{"formula": "non-polar orthorhombic (Pbcn) Hf0.5Zr0.5O2 with In on 3.12% of the cation sites and Ta on 3.12% of the cation sites", "case": "stress-free, one quasi-random Hf15Zr15InTaO64 cell", "xc": "HSE06 on r2SCAN+rVV10 geometries", "remark": "not checked against measurements", "calculated Eg (counting any defect levels) [eV]": 5.89}
{"formula": "PtSe2 (top)/ZrS2 (bottom) bilayer with antiparallel alignment and AbC BaC stacking", "case": "anion positions in capital letters, lowest plane first, strained to remove the lattice mismatch", "xc": "HSE06 on r2SCAN+rVV10 geometries", "remark": "not checked against measurements", "calculated Eg [eV]": 0.89}
{"formula": "antipolar orthorhombic (Pbca) HfO2 with Sc on 12.5% of the cation sites and F on 6.25% of the anion sites", "case": "stress-free, one quasi-random Hf28Sc4O60F4 cell", "xc": "r2SCAN+rVV10", "remark": "not checked against measurements", "calculated Eg (counting any defect levels) [eV]": 4.87}
{"formula": "monoclinic P21/c HfO2 with 3.12% cation-site Ba doping and 1.56% of O sites vacant for charge compensation", "case": "coherent with the (111) plane of the polar phase at +3% biaxial strain, in its own most stable orientation, one SQS supercell (Hf31BaO63)", "xc": "HSE06 on r2SCAN+rVV10 geometries", "remark": "not checked against measurements", "calculated Eg (counting any defect levels) [eV]": 5.60}
{"formula": "titanium-doped ZrO2 in the polar Pca2_1 phase, Ti on 6.25% of cation sites", "case": "(001) film, equibiaxial strain -3%, one SQS realization, cell contents Zr30Ti2O64", "xc": "HSE06 on r2SCAN+rVV10 geometries", "remark": "not checked against measurements", "calculated Eg (counting any defect levels) [eV]": 4.74}
{"formula": "layered hexagonal phase of AlN with a scandium cation fraction of 8.33%, constrained to stay flat", "case": "wz (0001) in-plane lattice, ε∥ = +1%, 1 SQS, Al44Sc4N48", "xc": "HSE06 on r2SCAN+rVV10 geometries", "remark": "this method missed its lab check", "calculated Eg (counting any defect levels) [eV]": 3.87}
{"formula": "wurtzite GaN with 4.17% B on the cation sublattice", "case": "(0001) film, -3% biaxial strain, one Ga46B2N48 SQS, lowest-barrier unconstrained switching path found, 48 f.u.", "xc": "HSE06 on r2SCAN+rVV10 geometries", "calculated Eg (at the transition state) [eV]": 3.49}
{"formula": "rocksalt (RS) Al0.67Sc0.33N supercell with substitutional doping of 4.17 Ca per 100 cations and 4.17 O per 100 anions", "case": "unstressed, disorder represented by a single Al30Sc16Ca2N46O2 quasirandom cell", "xc": "HSE06 on r2SCAN+rVV10 geometries", "remark": "this method missed its lab check", "calculated Eg (counting any defect levels) [eV]": 2.61}
{"formula": "Y-doped tetragonal (P42/nmc) ZrO2 with Y on 6.25% of cation sites and compensating vacancies on 1.56% of O sites", "case": "coherent with the (111) plane of the polar phase at +1% biaxial strain, in its own most stable orientation, one SQS supercell (Zr30Y2O63)", "xc": "r²SCAN", "remark": "not checked against measurements; the tetragonal cell has distorted in this method", "calculated Eg (counting any defect levels) [eV]": 4.54}
{"formula": "untwisted (0°) bilayer of ZrSe2 atop GaSe with the bottom-to-top stacking sequence AbbA CaB", "case": "anion positions in capital letters, lowest plane first, strained to remove the lattice mismatch", "xc": "optB86b-vdW", "remark": "not checked against measurements", "calculated Eg [eV]": 0.41}
{"formula": "Zn/O co-substituted zinc-blende AlN with cation-site Zn and anion-site O fractions of 2.08% and 2.08% respectively", "case": "unstressed, disorder represented by a single Al47ZnN47O quasirandom cell", "xc": "PBEsol", "remark": "the same calculation in HSE06 missed its lab check", "calculated Eg (counting any defect levels) [eV]": 2.87}
{"formula": "wurtzite Al0.67Sc0.33N with Zn on 2.08% of the cation sites and Hf on 2.08% of the cation sites", "case": "stress-free, one quasi-random Al30Sc16HfZnN48 cell", "xc": "PBEsol", "remark": "the same calculation in HSE06 missed its lab check", "calculated Eg (counting any defect levels) [eV]": 3.04}
{"formula": "hexagonal 4H-CdTiO3", "case": "stress-free, space group Cc", "xc": "HSE06 on r2SCAN+rVV10 geometries", "remark": "not checked against measurements; the 4H hexagonal cell's phonons weren't tested", "calculated Eg [eV]": 3.62}
{"formula": "rutile TiO2 with 1 Mg for Ti and 1 O vacancy in 8 formula units", "case": "lowest arrangement found, (001) film at 0% biaxial strain, space group Cm", "xc": "DD-PBE0 on r2SCAN+rVV10 geometries", "remark": "not checked against measurements", "calculated Eg [eV]": 3.65}
{"formula": "wurtzite Al0.67Sc0.33N with 16.7% In on the cation sublattice", "case": "fully relaxed, one Al24Sc16In8N48 SQS, uniform switching through the layered hexagonal (P6_3/mmc) structure", "xc": "HSE06 on r2SCAN+rVV10 geometries", "calculated Eg (at the transition state) [eV]": 3.02}
{"formula": "tetragonal (P42/nmc) Hf0.5Zr0.5O2 with Y on 6.25% of the cation sites and compensating vacancies on 1.56% of the O sites", "case": "clamped to the polar phase's (001) plane at +3% biaxial strain, in its own lowest orientation, one quasi-random Hf15Zr15Y2O63 cell", "xc": "HSE06 on r2SCAN+rVV10 geometries", "remark": "not checked against measurements; the tetragonal cell is distorted, and is tetragonal only on average", "calculated Eg (counting any defect levels) [eV]": 5.81}
{"formula": "layered hexagonal phase of GaN with a gadolinium cation fraction of 41.7%, constrained to stay flat", "case": "unstressed, disorder represented by a single Ga28Gd20N48 quasirandom cell", "xc": "HSE06 on r2SCAN+rVV10 geometries", "remark": "this method missed its lab check; 4f levels left out", "calculated Eg (counting any defect levels) [eV]": 2.10}
{"formula": "rock salt AlN with Sr on 4.17% of the cation sites and Sn on 4.17% of the cation sites", "case": "stress-free, one quasi-random Al44Sr2Sn2N48 cell", "xc": "HSE06 on r2SCAN+rVV10 geometries", "remark": "this method missed its lab check", "calculated Eg (counting any defect levels) [eV]": 4.46}
{"formula": "layered hexagonal phase of Al0.67Sc0.33N with an yttrium cation fraction of 16.7%, constrained to stay flat", "case": "unstressed, disorder represented by a single Al24Sc16Y8N48 quasirandom cell", "xc": "HSE06 on r2SCAN+rVV10 geometries", "remark": "this method missed its lab check", "calculated Eg (counting any defect levels) [eV]": 2.13}
{"formula": "wurtzite AlN with B on 8.33% of the cation sites", "case": "(0001) film at -1% biaxial strain, one quasi-random Al44B4N48 cell", "xc": "HSE06 on r2SCAN+rVV10 geometries", "remark": "this method missed its lab check", "calculated Eg (counting any defect levels) [eV]": 5.88}
{"formula": "polar orthorhombic (Pca2_1) HfO2, La on 6.25% of cation sites, Sc on 6.25% of cation sites, compensating O vacancies on 3.12% of O sites", "case": "unstressed, one Hf28La2Sc2O62 SQS, uniform polarization inversion, SA-type oxygen displacement across the cation planes, Pbcm structure on the path", "xc": "HSE06 on r2SCAN+rVV10 geometries", "calculated Eg (at the transition state) [eV]": 4.80}
{"formula": "zinc blende Al0.75Sc0.25N doped with 2.08% In on the cation sites", "case": "unstressed, disorder represented by a single Al35Sc12InN48 quasirandom cell", "xc": "HSE06 on r2SCAN+rVV10 geometries", "remark": "this method missed its lab check", "calculated Eg (counting any defect levels) [eV]": 4.17}
{"formula": "a bilayer of WSSe (S-W-Se from the bottom) in AbA BcB stacking", "case": "sites lettered from the bottom, anions in capitals", "xc": "rev-vdW-DF2 with spin-orbit coupling", "remark": "not checked against measurements", "calculated Eg [eV]": 0.85}
{"formula": "anatase cell of 8 TiO2 units with 1 Er and 1 Ta occupying Ti positions", "case": "lowest in energy of the arrangements tried, cell shape and volume relaxed, space group P1", "xc": "HSE06 on r2SCAN+rVV10 geometries", "remark": "not checked against measurements; 4f levels left out", "calculated Eg [eV]": 3.64}